DFT results

| crystal | space group | system | functional | calculated band gap [eV] |
|---|---|---|---|---|
| Al2InP2Sb | P3m1 | (0001) biaxial strain, ε = +1.2% | HSE06 | 0.35 |
| CdBeGe2As4 | I-4 | - | DSH+SOC | 0.91 |
| ThLi2GeSe3S | Pm | - | DD-r2SCANH | 2.01 |
| Zn4SnS5 | Imm2 | - | HSE06 | 1.51 |